1. AlB2-type MnB2 [P6/mmm], Sn substituting for Mn, 1 in 8: PBEsol+DMFT max. long-lived d moment (PM state) 2.842 μ_B, largest instantaneous d-electron local moment 3.206 μ_B
2. triclinic NbHf2TiTe8 [P1, #1]: r2SCAN+D3(BJ) density of states N(E) averaged over approximately EF ± 0.4 eV 0.443 states/eV per atom
3. cubic perovskite MoBaO3, Ge substituting for Mo (GeMo), with 14.3% germanium: PBEsol density of states N(E) averaged over approximately EF ± 0.4 eV 0.327 states/eV per atom
4. tetragonal RuMoHf2 [P4/mmm, #123], neutral Hf antisite on the Ru site (HfRu), 32-atom host supercell: PBEsol density of states N(E) averaged over approximately EF ± 0.4 eV 0.893 states/eV per atom
5. monoclinic Zn9Ca2Sr [C2/m, #12], Hg substituting for Zn (HgZn) (site 3 of 3), 1 in every 27 substituted: BLYP (remark: doubtful: it includes the strain energy of another functional's geometry) ΔE_sub 0.01 eV
6. orthorhombic Zn5STe4 (100) surface [Imm2, #44], 8.4 Å thick film: r2SCAN+SOC (remark: doubtful: it includes the strain energy of another functional's geometry) surface energy σ 0.31 J m⁻²
7. monoclinic SnAu3Ag [C2/c, #15], neutral vacancy on the Sn sublattice (VSn), relative to the pure elements, supercell of 30 atoms: SG4 (remark: doubtful: it includes the strain energy of another functional's geometry) E_f 1.42 eV
8. trigonal Ge2As2Te5 [P-3m1, #164]: r2SCAN0 computed width of the largest electronic gap close to EF 1.075 eV, computed highest occupied to lowest unoccupied eigenvalue gap 1.075 eV